Formula & Space group & System & Functional & Remark & Result & observed \\
\hline
LaYAgCu & F-43m & - & PBEsol & - & density of states within about 0.4 eV of the Fermi level 0.944 states/eV per atom & - \\
SrCaPdGa & Amm2 & (110) surface, 10.7 Å film & r2SCAN+SOC & - & work function 3.04 eV & - \\
NiAu3(110) surface & P4/mmm, tetragonal & film thickness 10.2 Å & HSE03 & - & work function 5.06 eV & - \\
AgGaBr2I2 & P1, triclinic & neutral antisite silver on the iodine sublattice (site 2 of 2), supercell size: 30 atoms, reference: pure elements & SOGGA & doubtful: it includes the strain energy of another functional's geometry & defect formation energy 2.29 eV & - \\
K3CrH6(110) surface & Fm-3m, cubic & film thickness 11.9 Å & PBEsol & - & net moment 0.30 μB/atom & - \\
Pt3Ni4 & R3m, rhombohedral & iron substituting for nickel (site 3 of 4), Fe doping level: 25% & PBEsol & - & density of states within about 0.4 eV of the Fermi level 1.273 states/eV per atom; spin polarisation near the Fermi level -45.98 %; net spin moment of the cell 5.571 μB; largest spin moment on one atom 2.763 μB & - \\
PdSn2 & Fm-3m, cubic & neutral vacancy on the palladium sublattice, supercell size: 24 atoms, chemical potential limit: Sn-rich & PBEsol & - & defect formation energy 0.32 eV & - \\
Ti2InAl & P4/mmm, tetragonal & niobium substituting for titanium, on 1 of 16 sublattice sites & r²SCAN & - & substitution energy 0.18 eV & - \\
SrSbO2Cl & P21/m & (110) surface, 10.5 Å film & r²SCAN & - & electron affinity 2.64 eV & - \\
La2Co4SiGeN2 & Amm2, orthorhombic & - & PBEsol & - & net moment 0.15 μB/atom & - \\
pyrite-type PdN2 & Pa-3, cubic & chromium substituting for palladium, on 1 of 16 sublattice sites & PBEsol & doubtful: the moment doesn't fit the electron count, so bands are partly filled on this k-mesh & net spin moment of the cell 2.819 μB; largest spin moment on one atom 2.486 μB & - \\
Au5Ag4Zn4 & P-1, triclinic & neutral antisite silver on the gold sublattice (next to 3 Ag, 4 Au and 5 Zn), supercell size: 26 atoms, reference: pure elements & vdW-DF3-opt1 & doubtful: it includes the strain energy of another functional's geometry & defect formation energy 0.21 eV & - \\
BaMgS2 & Pnma, orthorhombic & - & r2SCAN+SOC & doubtful: it includes the strain energy of another functional's geometry & energy of formation -2.06 eV/atom & - \\
Mg2Ir3Zn3 & Amm2, orthorhombic & - & r²SCAN & - & energy of formation -0.30 eV/atom & - \\
BeHg3Te4 & I-42m, tetragonal & gold substituting for mercury (site 2 of 2), on 1 of 12 sublattice sites & r²SCAN & - & substitution energy 0.65 eV & - \\
Yb2InGe2 & P4/mbm & Ag substituting for In, 1 in 6 & r²SCAN & - & substitution energy 0.36 eV & - \\
CoNiCu(100) surface & P4/nmm, tetragonal & film thickness 4.9 Å & LDA & - & net moment 0.75 μB/atom & - \\
AgIn2SbTe2 & Cmc2_1, orthorhombic & - & vdW-DF-C09 & doubtful: it includes the strain energy of another functional's geometry & energy of formation -0.04 eV/atom & - \\
ceria (CeO2) & Fm-3m, cubic & (111) facet, film thickness 15.6 Å & CHGNet 0.3.0 (machine-learned potential) & - & surface energy 0.60 J/m2 & CeO2 (Fm-3m): mean surface energy = 1.16 J/m² (surface enthalpy, anhydrous surface, averaged over facets, calorimetry on nanoparticles) \\
Pt2GaSi(001) surface & P2_1/m, monoclinic & film thickness 18.7 Å & LDA & - & density of states within about 0.2 eV of the Fermi level 0.314 states/eV per atom & - \\
Hf2Mn3Ga & P6_3/mmc, hexagonal & lead substituting for gallium, on 1 of 6 sublattice sites & HSE06 & doubtful: it includes the strain energy of another functional's geometry & substitution energy 1.96 eV & - \\
Cs2SnBrI3(100) surface & Immm, orthorhombic & film thickness 8.6 Å & PBEsol & doubtful: the k-mesh, or the interpolation on it, may be too coarse & surface energy 0.10 J/m2 & - \\
Ag2FeGeSe4 & Pm, monoclinic & - & PBEsol & doubtful: it relaxed to a cell whose proportions differ from the given one's by over 8% & largest spin moment on one atom 3.006 μB & - \\
TlInAl2Po4 & I422, tetragonal & - & PBEsol & - & volume 31.1 Å³/atom & - \\
HgTe & F-43m & Si substituting for Te, 1 in 27 & r2SCAN+D3(BJ)-ATM & - & substitution energy 1.92 eV & - \\
HfZr5In4 & P4/mmm & (110) surface, 8.8 Å film & PBEsol & - & density of states within about 0.2 eV of the Fermi level 1.113 states/eV per atom & - \\
beta-TcCl3 & - & 2D slab, 3L & HSE06+D3(BJ) & doubtful & calculated smallest direct gap 1.053 eV & - \\
BiSeBr & - & Sb substituting for Se in a sheet, 1 in 12 & HSE06 & - & net spin moment of the cell 1 μB; largest spin moment on one atom 0.297 μB & - \\
CdHgZn2S3Se & Cm, monoclinic & - & SOGGA11 & - & volume 25.1 Å³/atom & - \\
Sr3Zn2Sn4 & - & (110) surface slab, roughly 9 angstroms thick, using the ordered phase's crystallographic axes, outermost tin atoms replaced by germanium & LDA & - & work function 2.78 eV & - \\
Ba2LaTaO6 & R-3 & Pb substituting for Ta, 1 in 4 & r²SCAN & - & lattice constant a 6.184 Å; lattice constant c 14.88 Å; mean distance from the doped site to its 6 nearest neighbours 2.141 Å; change in volume per atom 1.444 % & - \\
AuInTe2(001) surface & I-42m, tetragonal & film thickness 13.8 Å & optPBE-vdW & doubtful: it includes the strain energy of another functional's geometry & surface energy 0.16 J/m2 & - \\